{"compound": "Ba2Fe2LiN3", "space_group": "C2/c, #15", "method": "r2SCANh", "band gap by r2SCANh [eV]": 1.40, "excess of the least direct gap over the band gap by r2SCANh [eV]": 0.09}
{"compound": "MoS2Se4W2", "space_group": "P3m1, #156", "method": "r2SCANh", "band gap by r2SCANh [eV]": 1.22}